DFT results

Formula; Symmetry; System; Theory; Remark; Result; experiment
tetragonal ordered Ru2Hf0.5Ti0.5Si2; P4/mmm; -; PET-OMat-S (machine-learned potential); -; wavenumber of the lowest-lying optical phonon at the Brillouin zone centre (negative if imaginary) 50.75 cm⁻¹; -
wurtzite MgO; -; (10-10) in-plane biaxial strain of +2%, no out-of-plane cell relaxation; PBE; -; "wavenumber of the lowest-lying optical phonon at the Brillouin zone centre (negative if imaginary) 181.8 cm⁻¹; average electronic part of the relative permittivity 3.015"; unstrained MgO (Fm-3m): electronic permittivity 3 (from n squared)
HfMoSi2; Pmm2; -; LDA; -; wavenumber of the lowest-lying optical phonon at the Brillouin zone centre (negative if imaginary) 145.4 cm⁻¹; -
rhombohedral ordered Cs0.5Na0.5O4I; R-3m; -; SevenNet-l3i5+D3(BJ) (machine-learned potential); -; wavenumber of the lowest-lying optical phonon at the Brillouin zone centre (negative if imaginary) 42.62 cm⁻¹; -
rhombohedral Y2O3; R-3c; -; PBEsol; -; "wavenumber of the lowest-lying optical phonon at the Brillouin zone centre (negative if imaginary) 151.8 cm⁻¹; average electronic part of the relative permittivity 4.221; isotropically averaged refractive index n(λ → ∞) 2.054; double refraction (ne − no) -0.058"; "Y2O3 (Ia-3): electronic permittivity 3.64; Y2O3 (cubic C-type (bixbyite), Ia-3): refractive index 1.89 (at 1050 nm)"
TiTa3O8; P4/mmm; -; MACE-MPA-0 (machine-learned potential); -; wavenumber of the lowest-lying optical phonon at the Brillouin zone centre (negative if imaginary) -200.2 cm⁻¹; -
NiAs-type NiTe; P63/mmc; -; PET-OMat-S (machine-learned potential); -; wavenumber of the lowest-lying optical phonon at the Brillouin zone centre (negative if imaginary) 96.95 cm⁻¹; -
cubic GaAs; -; -2% [001] uniaxial strain; MACE-MPA-0 (machine-learned potential); -; wavenumber of the lowest-lying optical phonon at the Brillouin zone centre (negative if imaginary) 247.8 cm⁻¹; -
rhombohedral Ga2S3; R-3c; -; PBEsol; -; wavenumber of the lowest-lying optical phonon at the Brillouin zone centre (negative if imaginary) 72.43 cm⁻¹; -
antifluorite K2O; Fm-3m; +1.6% uniaxial strain along [111]; PBEsol; -; "wavenumber of the lowest-lying optical phonon at the Brillouin zone centre (negative if imaginary) 154.9 cm⁻¹; average electronic part of the relative permittivity 3.206; isotropically averaged refractive index n(λ → ∞) 1.791; double refraction (ne − no) -0.005"; -
monoclinic TaSi5Ge6; C2; -; GFN1-xTB (tight binding); -; wavenumber of the lowest-lying optical phonon at the Brillouin zone centre (negative if imaginary) 50.42 cm⁻¹; -
α-GaF3; -; cell parameters taken from AlF3; PBE; -; "wavenumber of the lowest-lying optical phonon at the Brillouin zone centre (negative if imaginary) 149.8 cm⁻¹; average electronic part of the relative permittivity 2.370; isotropically averaged refractive index n(λ → ∞) 1.539; double refraction (ne − no) -0.008"; unstrained GaF3 (R-3c): refractive index 1.438 (at 589 nm)
tetragonal ordered Mg0.5Zn0.5O; P4/mmm; -3% [100] uniaxial strain; PBEsol; -; "wavenumber of the lowest-lying optical phonon at the Brillouin zone centre (negative if imaginary) 185.2 cm⁻¹; average electronic part of the relative permittivity 4.239"; -
InCu7O4; C2/m; -2% biaxial strain in the (001) plane; r²SCAN; -; wavenumber of the lowest-lying optical phonon at the Brillouin zone centre (negative if imaginary) 32.49 cm⁻¹; -
LaAu2; P6/mmm; -; PBEsol; -; wavenumber of the lowest-lying optical phonon at the Brillouin zone centre (negative if imaginary) 55.91 cm⁻¹; -
Ta3Nb3Br16; Cm; -; SevenNet-l3i5+D3(BJ) (machine-learned potential); -; wavenumber of the lowest-lying optical phonon at the Brillouin zone centre (negative if imaginary) 17.21 cm⁻¹; -
tetragonal ordered InSb0.2As0.8; I-4m2; -; PET-OMat-S (machine-learned potential); -; wavenumber of the lowest-lying optical phonon at the Brillouin zone centre (negative if imaginary) 36.82 cm⁻¹; -
cubic Co3O4; Fd-3m; +1.5% biaxial strain parallel to (001); PBE; doubtful; wavenumber of the lowest-lying optical phonon at the Brillouin zone centre (negative if imaginary) 160.8 cm⁻¹; -
cubic Fe3In; Pm-3m; -; PBEsol; -; wavenumber of the lowest-lying optical phonon at the Brillouin zone centre (negative if imaginary) 142.3 cm⁻¹; -
tetragonal ordered PbTe0.5S0.5; P4/mmm; [110]–[001] shear strain: +5.4%; PET-OMAD-S (machine-learned potential); -; wavenumber of the lowest-lying optical phonon at the Brillouin zone centre (negative if imaginary) -84.47 cm⁻¹; -
tetragonal In2PN; P-4m2; -; r²SCAN; -; wavenumber of the lowest-lying optical phonon at the Brillouin zone centre (negative if imaginary) 89.80 cm⁻¹; -
orthorhombic MnPdCoCu5; Pmm2; -; PET-OMat-S (machine-learned potential); -; wavenumber of the lowest-lying optical phonon at the Brillouin zone centre (negative if imaginary) 112.5 cm⁻¹; -
hexagonal ZnIn2HfO6; P-6m2; -; SevenNet-l3i5 (machine-learned potential); -; wavenumber of the lowest-lying optical phonon at the Brillouin zone centre (negative if imaginary) -33.35 cm⁻¹; -
ScInTe2Se; P2/m; -; PBEsol; -; wavenumber of the lowest-lying optical phonon at the Brillouin zone centre (negative if imaginary) -49.94 cm⁻¹; -